Computed values

With MACE-MPA-0 (machine-learned potential), we obtain for a neutral Sn monovacancy (6-fold site) in Co$_{3}$Sn$_{2}$ intermetallic [R$\bar{3}$m] (30-atom cell, Co-rich) an E$_{form}$ of 1.88 eV.
With HSE06 hybrid DFT, we obtain for a neutral Te monovacancy in AgInTe$_{2}$ (silver indium telluride) [P$\bar{4}$m2] (32-atom cell, from the pure elements) (remark: doubtful: it includes the strain energy of another functional's geometry) an E$_{form}$ of 2.22 eV.
With DFT-LDA, we obtain for a neutral Cu monovacancy in KCuTe (potassium copper telluride) [P$\bar{6}$m2] (24-atom cell, from the pure elements) (remark: doubtful: it includes the strain energy of another functional's geometry) an E$_{form}$ of 0.05 eV.
Calculations on a neutral Os monovacancy in HfOsP (hafnium osmium phosphide) [P31m] (27-atom cell, from the pure elements) with DFT-LDA (remark: doubtful: it includes the strain energy of another functional's geometry) yield an E$_{form}$ of 1.06 eV.
With HSE06+D3(BJ), we obtain for a neutral Pt monovacancy (next to 5 Se and 1 Te) in a sheet of ordered PtSe$_{1.5}$Te$_{0.5}$ (24-atom cell, from the pure elements) (remark: doubtful: it includes the strain energy of another functional's geometry) an E$_{form}$ of 3.26 eV.
With DFT (PBEsol), we obtain for a neutral vanadium antisite on the Ta site (site 2 of 2) in Ta$_{3}$VN$_{4}$ (tantalum vanadium nitride) [P$\bar{6}$m2] (32-atom cell, from the pure elements) an E$_{form}$ of 0.10 eV.
With HSE06 hybrid DFT, we obtain for a neutral Ge monovacancy (site 2 of 7) in Sn$_{5}$Ge$_{7}$ (tin germanide) [P3m1] (36-atom cell, Sn-rich) (remark: doubtful: it includes the strain energy of another functional's geometry) an E$_{form}$ of 2.37 eV.
Calculations on a neutral S monovacancy (next to 1 Al, 1 Mg and 2 Ti) in Mg$_{2}$Ti$_{3}$AlS$_{8}$ (magnesium titanium aluminum sulfide) [R$\bar{3}$m] (28-atom cell, from the pure elements) with DFT (PBEsol) yield an E$_{form}$ of 3.52 eV.
With r2SCAN+D3(BJ)-ATM, we obtain for a neutral N monovacancy (site 1 of 3) in HfZr$_{5}$N$_{6}$ (hafnium zirconium nitride) [P$\bar{6}$m2] (48-atom cell, from the pure elements) an E$_{form}$ of 3.83 eV.
Calculations on a neutral H interstitial in PtInF6 [P-1] (32-atom cell, from the pure elements) with HSE06 hybrid DFT (remark: doubtful: it includes the strain energy of another functional's geometry) yield an E$_{form}$ of -2.19 eV.
Calculations on a neutral Ni antisite on the Ru site in MgRuNiGa intermetallic [F$\bar{4}$3m] (32-atom cell, from the pure elements) with mBEEF (remark: doubtful: it includes the strain energy of another functional's geometry) yield an E$_{form}$ of -0.48 eV.
With HSE06 hybrid DFT, we obtain for a neutral Sb antisite on the Cd site in CdSb$_{2}$ (cadmium antimonide) [I4$_{1}$22] (24-atom cell, Cd-rich) (remark: doubtful: it includes the strain energy of another functional's geometry) an E$_{form}$ of 1.78 eV.
With r2SCAN meta-GGA, we obtain for a neutral Mo monovacancy in Sc$_{2}$MoO$_{6}$ (scandium molybdenum oxide) [P4$_{2}$/mnm] (36-atom cell, from the pure elements) an E$_{form}$ of 14.09 eV.
Calculations on a neutral Se monovacancy (site 3 of 8) in In$_{6}$SSe$_{8}$ [Cm] (45-atom cell, from the pure elements) with r2SCAN meta-GGA (remark: doubtful: it includes the strain energy of another functional's geometry) yield an E$_{form}$ of 1.46 eV.
With DFT (PBEsol), we obtain for a neutral interstitial C atom in HfCr$_{3}$Ge$_{2}$ (hafnium chromium germanide) [P6$_{3}$/mmc] (36-atom cell, from the pure elements) (remark: doubtful) an E$_{form}$ of 0.68 eV.
With r2SCAN meta-GGA, we obtain for a neutral Ni antisite on the Co site in LaCoNi intermetallic [P$\bar{6}$m2] (24-atom cell, from the pure elements) an E$_{form}$ of -0.92 eV.